DFT results

r²SCAN+rVV10 predicts that the (101) surface of Nb3Mo7 (C2/m) has a vacuum work function of 4.60 eV.
r²SCAN gives Mo2Ta2C3 (C2/m) a volume of 11.9 Å³ per atom.
r²SCAN gives half-Heusler BiPtLu (F-43m) a B_0 of 104 GPa.
r²SCAN gives Pd6Se (Pnma) (remark: with most of the surface rearranged) an elongation of the equilibrium morphology of 1.11 and a flatness of the Wulff construction of 1.09.
r²SCAN predicts that GaNi3Mn (C2/c) (face: (1 5 -1)) has a weighted surface energy γ̄ (Wulff shape) of 1.92 J/m², a flatness of the Wulff construction of 1.01, an elongation of the equilibrium morphology of 1.073, an ECS sphericity of 0.94 and a 5 nm particle formation energy of -0.101 eV per atom.
r²SCAN gives boron in an interstitial position in MgSi (P21/m) an effective volume of one added boron atom of 10.6 Å3 and a Δμ_tot of the cell upon incorporation of a single B atom of 0.00 μ_B.
r²SCAN+rVV10 gives InRb (R-3m) a B_0 of 6 GPa.
r²SCAN+rVV10 gives Tl3BS3 (P21/m) an elastic shear modulus of 9 GPa and an elastic modulus (E) of 23 GPa.
r²SCAN0 gives CrY7Lu8O24 (P-3m1) a volume of 14.2 Å³ per atom.
HSE06 predicts that Sr3Ga2O6 (P21/c) has a computed smallest direct band-gap energy E_g,dir of 4.40 eV, a mass per unit volume of 4.34 g cm⁻³ and an energy relative to competing phases of 47 meV/atom.
HSE06 gives LiGaGe-type lithium zinc antimonide a magnetic moment per atom of 0.00 μ_B/atom.
PBEsol gives TaHf4N4 (I4/m) a magnetic moment per atom of 0.00 μ_B/atom.
r²SCAN gives SmCuCd (P-62m) a lowest antisite pair formation energy of 0.53 eV.
r²SCAN+U+rVV10 gives Mn3Li4Cl10 (Cm) an E_f of -1.84 eV per atom.
r²SCAN predicts that Ga2Fe6C (P4/mmm) has an elongation of the equilibrium morphology of 1, a flatness of the Wulff construction of 1.11, a largest {hkl} Wulff area fraction of 25 %, a weighted surface energy γ̄ (Wulff shape) of 2.02 J/m², a 5 nm particle formation energy of 0.180 eV per atom and an ECS sphericity of 0.94.
r²SCAN gives Mn13Si2 (P-1) a B_0 of 58 GPa.